First-principles data

At the LDA level, perovskite-phase SrTiO₃ with Sn occupying 4 of the Ti sites in 8 formula units (one quasi-random cell, stress-free) (remark: not checked against measurements) shows a total energy minus the combined energy of 0.5 SrTiO₃ and 0.5 SrSnO₃, each in the perovskite structure of 49.4 meV per formula unit. According to r²SCAN+rVV10, a (111) superlattice of perovskite SrTiO3 and SrSnO3 (2 and 2 cation planes in turn, stress-free) (remark: not checked against measurements) has a total energy minus the combined energy of 0.5 SrTiO₃ and 0.5 SrSnO₃, each in the perovskite structure of 48.4 meV per formula unit.